Simulation summary

formula & space group & theory & result \\
\hline
Nd$_2$TeO$_6$ & P2$_1$2$_1$2$_1$ & r2SCAN & mean electron mass 0.62 electron masses \\
MoFeB & Pnma & r2SCAN & electrons per atom (filled shells, Mo 4d) 5.2; band centre from the Fermi level (filled shells, Mo 4d) -3.39 eV; electrons per atom (filled shells, Fe 3d) 6.7; band centre from the Fermi level (filled shells, Fe 3d) -3.03 eV; electrons per atom (filled shells, B 2p) 2.7; band centre from the Fermi level (filled shells, B 2p) -4.24 eV \\